Calculations on MoOF4 on B-precovered Mo(110) (23.2 B/nm²) (in-plane cell area 1.12 nm²) with rev-vdW-DF2 yield a shortest F–B bond length between adsorbate and surface of 1.44 angstrom and a maximum Mo–F bond distance in the adsorbate of 2.20 angstrom.